| compound | space group | functional | remark | result |
|---|---|---|---|---|
| KPdPuS3 | Cmcm | r²SCAN | - | energy above the ground-state hull 80 meV/atom; cohesive energy 4.25 eV atom⁻¹; ρ_calc 5.57 g/cm3; formation enthalpy with spin-orbit coupling -1.415 eV atom⁻¹ |
| BeK2Te2 | No. 72 | r²SCAN+rVV10 shifted to the HSE06 gap | - | lowest photon energy with direct absorption coefficient α_dir ≥ 1 μm⁻¹ 3.52 eV; calculated excess of the optical onset over the energy gap 0.19 eV; lowest photon energy with direct absorption coefficient α_dir ≥ 10 μm⁻¹ 4.02 eV; linear absorption coefficient (direct transitions, 589 nm) 0.00 per μm; ideal solar cell efficiency for a 0.5 μm thick absorber with direct absorption only 1.1 % |
| Ga6In2Mg | No. 191 | r²SCAN | - | ε2^inter(0.5 eV) 232; ε2^inter(0.75 eV) 115; ε2^inter(1 eV) 61; ε2^inter(1.25 eV) 30; ε2^inter(1.5 eV) 21; ε2^inter(2 eV) 13 |
| Cs2RbZnF6 | Fm-3m | r²SCAN | - | CIE 1976 lightness 33; a* 0.00; b* coordinate in CIELAB colour space -26; chroma C* 26 |
| Y8C3OSe3 | R-3m | r²SCAN | - | ε2^inter(0.5 eV) 28; ε2^inter(0.75 eV) 14; ε2^inter(1 eV) 4.7; ε2^inter(1.25 eV) 4.4; ε2^inter(1.5 eV) 2.9; ε2^inter(2 eV) 6.8 |
| In2Au5Mg | No. 139 | r²SCAN | - | ρ × λ (worst axis) 13.7 ×10⁻¹⁶ Ω m² |
| Mg14CoAlO16 | P4/mmm | r²SCAN+U | - | cell volume per atom 9.3 Å³ per atom |
| MnK2RbBr6 | No. 14 | r²SCAN+U+rVV10 | - | cell volume per atom 33.1 Å³ per atom |
| Ca2MnWN4 | Pmn21 | r²SCAN | - | splitting between the top valence band and the next same-spin band 0.00 eV |
| TaOs3Rb2O12 | No. 166 | r²SCAN | With all its spins parallel, the crystal lies 36 meV per spin above this order in r2SCAN, which is far more than in the model. So its spins don't follow the model, and none of these values can be relied on | mean local plus induced spin moment per Os atom 1.84 μ_B |
| CoMnY2Si2 | No. 115 | r²SCAN | - | rigidity modulus 64.9 GPa; modulus of elasticity in tension 156 GPa; Poisson's coefficient ν 0.21; ρ_calc 5.24 g/cm3; bulk modulus −V(∂P/∂V) 88.8 GPa; Ranganathan–Ostoja-Starzewski anisotropy index 0.51 |
| Al4Ga2La3 | No. 12 | r²SCAN | - | 44 component of the elastic stiffness tensor in Voigt notation 56.7 GPa; 55 component of the elastic stiffness tensor in Voigt notation 45.1 GPa; 66 component of the elastic stiffness tensor in Voigt notation 55.6 GPa; 15 component of the elastic stiffness tensor in Voigt notation -16.0 GPa; 25 component of the elastic stiffness tensor in Voigt notation -1.6 GPa; 35 component of the elastic stiffness tensor in Voigt notation -13.7 GPa |
| CsCaCO3F | No. 189 | r²SCAN | - | Ca quadrupolar coupling magnitude 1.19 MHz; position of the highest-frequency peak in the calcium NQR spectrum 0.252 MHz; electric field gradient Vzz at F 1.84 ×10²¹ V/m²; (Vxx − Vyy)/Vzz at the F site 0.15 |
| UAg3Sr2S6 | No. 12 | r²SCAN | - | highest spin moment in any atom-centred sphere 1.24 μ_B |
| Al3Au2IrTiHf2 | No. 38 | r²SCAN | - | mean Bader basin volume V_Bader of Hf 14.1 Å3; mean Bader basin volume V_Bader of Ti 11.0 Å3; mean Bader basin volume V_Bader of Ir 34.3 Å3; mean Bader basin volume V_Bader of Au 30.3 Å3; mean Bader basin volume V_Bader of Al 7.3 Å3 |
| Y2LaS3 | No. 164 | r²SCAN | - | CIE 1976 lightness 82; a* 1; b* coordinate in CIELAB colour space 33; chroma C* 33 |